ordered Mg0.25Zn0.75S (space group Cm, No. 8), gallium on the zinc site (site 1 of 3), 1 of 12 replaced by r²SCAN (remark: doubtful: the moment doesn't fit the electron count, so bands are partly filled on this k-mesh) => total spin moment ms of the cell 0.778 μ_B, maximum site-projected spin moment 0.213 μ_B
CoPt2Pd (space group P4/mmm, No. 123), gold on the palladium site, 1 of 8 replaced by GGA-PBEsol (remark: doubtful) => total spin moment ms of the cell 23.21 μ_B
ordered HfS0.25Se1.75 (space group P3m1, No. 156), neutral vacancy on the selenium sublattice (site 4 of 7), cell size N_atoms = 36 by rev-vdW-DF2 (remark: doubtful) => total spin moment ms of the cell 0.023 μ_B, maximum site-projected spin moment 0.005 μ_B
RbNbS3 (space group Cm, No. 8), arsenic on the sulfur site (site 3 of 4), 1 of 18 replaced by LDA => total spin moment ms of the cell 1 μ_B, maximum site-projected spin moment 0.474 μ_B